Computed values

1. VAu7 (Fm-3m): LDA volume 16.3 Å³ per atom
2. tetragonal hafnium oxide, -1.5% biaxial strain in the (110) plane: PET-OMAD-S (machine-learned potential) elastic strain energy 6.496 meV/atom, average of the two in-plane principal stresses (tension taken as positive) -6.708 GPa
3. trigonal ordered Ge₀.₂₅Si₀.₇₅ (P3m1), -2.4% biaxial strain in the (0001) plane: ωB97X calculated electronic band gap 5.10 eV
4. trigonal Al₂MgGe₂ (P-3m1): HSE06 calculated electronic band gap 0.00 eV